Simulation summary

HSE06+D3 gives tetragonal ordered Cd0.75Zn0.25Te (I-42m, #121) a calculated minimum direct energy gap of 1.83 eV, a calculated SOC-corrected band gap of 1.52 eV, a density of 5.95 g cm⁻³ and an energy above the convex hull of competing phases of 2 meV atom⁻¹.